With HSE06 hybrid DFT, we obtain for missing N atom near the interface of a Si3N4 film on GaN(1-100) (5.2 Å from interface 2 in a-Si3N4, coordinated by 3 Si) (remark: one site in one model; its rebonding leaves an atom further out short of a bond; this method missed its lab check) an ε(+3/+1) − E_VBM, GaN of 2.53 eV, a thermodynamic transition level (+3/+1), energy below the conduction band edge of GaN of 0.68 eV, a (+3/+1) charge transition level above the VBM of amorphous Si3N4 of 1.61 eV and an energy from the +3/+1 transition level up to the amorphous Si3N4 CBM of 2.83 eV.
With HSE06 hybrid DFT, we obtain for a gallium vacancy near the interface of SiO2 with the two polar faces of GaN (in GaN, 1.2 Å from interface 2 (GaN (000-1), N face, against SiO2), 4 N neighbours) (remark: one site in one model; a metastable level; the defect moves or rebonds away from this site; this method missed its lab check) an ε(-1/-2) − E_VBM, GaN of 1.80 eV, a thermodynamic transition level (-1/-2), energy below the conduction band edge of GaN of 1.41 eV, a (-1/-2) charge transition level above the VBM of amorphous SiO2 of 2.86 eV and an energy from the -1/-2 transition level up to the amorphous SiO2 CBM of 4.61 eV.
Calculations on the oxygen vacancy with an added hydrogen atom near the interface of Al2O3 deposited on GaN(0001) (GaN(0001)/a-Al2O3, Ga face, interface 1, distance 4.8 Å into a-Al2O3) with r2SCAN meta-GGA (remark: one site in one model; the passivant doesn't stay bonded at the defect; includes a wider rearrangement of the stack; the same calculation in HSE06 missed its lab check) yield an ε(+3/+1) − E_VBM, GaN of 1.44 eV.
Calculations on an N vacancy with added H near the interface of pseudomorphic Al0.25Ga0.75N on GaN(0001) (1.0 Å into the Al0.25Ga0.75N from interface 1, the Ga face, (0001), of GaN against Al0.25Ga0.75N) with HSE06 hybrid DFT (remark: one site in one model; the passivant doesn't stay bonded at the defect; this method missed its lab check) yield an ε(+2/0) − E_VBM, GaN of 2.35 eV.